[DLPNO-CCSD(T)/CBS//B3LYP-D4 plus ωB97M-V/SMD solvation with no outer waters] exchange equilibrium [SiO2(OH)2]^2- + C3H6O3 <=> [SiO(C3H4O3)(OH)2]^2- + H2O in aqueous medium, ligand, in any protonation state: L-lactate (remark: not checked against measurements, and ωB97M-V/SMD's mean absolute error on binding constants is 8.1 log units): decadic logarithm of K_eq at 25 °C = 14.4
[PBE0-D3(BJ)/SMD//B3LYP-D4 with 12 explicit outer waters] formation of [Hf(NH3)(OH)4(H2O)] and H2O from [Hf(OH)4(H2O)2] and NH3 in aqueous solution (remark: not checked against measurements, and ωB97M-V/SMD's mean absolute error on binding constants is 1.8 log units): decadic logarithm of K_eq at 25 °C = 2.1
[DLPNO-CCSD(T)/CBS//B3LYP-D4 plus ωB97M-V/SMD solvation with no outer waters] the aqueous equilibrium [Ge(OH)6]²⁻ + H3PO4 ⇌ [Ge(HPO4)(OH)4]²⁻ + 2 H2O, ligand, in any protonation state: phosphate (remark: not checked against measurements, and ωB97M-V/SMD's mean absolute error on binding constants is 8.1 log units): decadic logarithm of K_eq at 25 °C = 26.6
[ωB97M-V/C-PCM//B3LYP-D4 with no outer waters] [TiO(H2O)5]²⁺ + C2H8O7P2 = [Ti(C2H7O7P2)(OH)(H2O)3]²⁺ + 2 H2O (aqueous), ligand, in any protonation state: 1-hydroxyethane-1,1-diphosphonate (remark: not checked against measurements, and ωB97M-V/SMD's mean absolute error on binding constants is 8.1 log units): decadic logarithm of K_eq at 25 °C = 5.8
[ωB97M-V/C-PCM//B3LYP-D4 with no outer waters] substitution step from [TeO(OH)5]⁻ to [Te(C3H2O4)(OH)5]⁻ in water (C3H4O4 consumed, H2O released), ligand, in any protonation state: malonate (remark: not checked against measurements, and ωB97M-V/SMD's mean absolute error on binding constants is 8.1 log units): decadic logarithm of K_eq at 25 °C = 3.0
[ωB97M-V/C-PCM//B3LYP-D4 with no outer waters] ligand substitution in aqueous medium ([WO2(OH)2(H2O)2] + C6H5NO2 ⇄ [WO2(C6H4NO2)(OH)(H2O)] + 2 H2O), ligand, in any protonation state: picolinate (remark: not checked against measurements, and ωB97M-V/SMD's mean absolute error on binding constants is 8.1 log units): decadic logarithm of K_eq at 25 °C = 9.0
[LC-ωPBE-D3(BJ)/SMD//B3LYP-D4 with no outer waters] formation of [As(H2PO4)(OH)2] and H2O from [As(OH)3] and H3PO4 in aqueous solution, ligand, in any protonation state: phosphate (remark: not checked against measurements, and ωB97M-V/SMD's mean absolute error on binding constants is 8.1 log units): decadic logarithm of K_eq at 25 °C = 0.0
[ωB97M-V/C-PCM//B3LYP-D4 with no outer waters] ligand substitution in aqueous medium ([Zr(OH)4(H2O)2] + C5H8O2 ⇄ [Zr(C5H7O2)(OH)3(H2O)] + 2 H2O), ligand, in any protonation state: acetylacetonate (remark: not checked against measurements, and ωB97M-V/SMD's mean absolute error on binding constants is 8.1 log units): decadic logarithm of K_eq at 25 °C = 8.2